Simulation summary

Formula	Symmetry	System	Method	Work function [eV]
Ta₃WSe₈	Cm	isolated sheet, 1 monolayer	r2SCAN	5.5